Computed values

Hf2Ge(100) surface in I4/mcm, t_film = 6.5 Å; GGA-PBEsol; vacuum work function 3.16 eV
Ti2W2C3 in C2/m, (001) surface, 5.1 Å film; r²SCAN+SOC; vacuum work function 4.33 eV
Pt5Cu2Ga(100) surface in Pbam, t_film = 5.4 Å; GGA-PBEsol; vacuum work function 5.14 eV
Ti4Co3Pd(11-20) surface in R-3m, t_film = 10.6 Å; r2SCAN meta-GGA (remark: doubtful); vacuum work function 4.06 eV